- RuGeSi [P4/nmm]: HISS+SOC computed bandgap energy 0.00 eV
- ordered Hg0.5Zn0.5O(11-20) surface [R-3m, rhombohedral], 8.0-Å-thick slab: GGA-PBEsol ionization potential (IP) 5.47 eV
- IrCo14Ni [P4/mmm, tetragonal]: GAM density of electronic states g(E) within roughly 0.4 eV on either side of the Fermi level 1.080 states/eV per atom, spin polarization near EF -73.38 %, largest on-site spin moment 1.817 Bohr magnetons
- Ti2Si3C5 [Imm2]: GGA-PBEsol computed widest band gap in the vicinity of the Fermi level 0.923 eV, computed gap between the highest occupied and lowest unoccupied levels 0.923 eV
- WMo2SnS8 [P3m1, trigonal]: MS0 density of electronic states g(E) within roughly 0.4 eV on either side of the Fermi level 0.050 states/eV per atom
- Mo6IrPt [Pm-3, cubic], neutral Mo vacancy (V_Mo), periodic cell with 32 atoms: r²SCAN density of electronic states g(E) within roughly 0.4 eV on either side of the Fermi level 0.978 states/eV per atom
- Pd2AgZn6(10-10) surface [P-62m, hexagonal], 12.8-Å-thick slab: vdW-DF-C09 E_vac − EF 4.16 eV
- Ni3In7 [Im-3m, cubic], neutral In vacancy (V_In) (7-fold site), 40-atom cell, Ni-rich growth conditions: BEEF-vdW (remark: doubtful: it includes the strain energy of another functional's geometry) E_f 0.52 eV
- PtPd4Ni4 [I4/mmm], (100) surface, 8.0 Å film: GGA-PBEsol average nearest-neighbor distance 2.498 angstrom, film thickness measured between the outermost atomic centers 6.699 angstrom, shortest interatomic distance 2.433 angstrom
- MgAu5As [P4/mmm], Zn substituting for Au (10-fold site), 1 in 20: r²SCAN lattice constant a 4.077 angstrom, c 7.775 angstrom, average distance from the dopant site to its 10 nearest neighbors 2.818 angstrom, change in average atomic volume -0.651 %
- Sc2S3 [P-3m1, trigonal], two-dimensional structure, 1-layer-thick film: MACE-MPA-0+D3(BJ) (machine-learned potential) energy of cleavage 0.33 J/m²
- IrBiSe(001) surface [P21/c, monoclinic], 9.5-Å-thick slab: r²SCAN surface formation energy 0.70 J/m²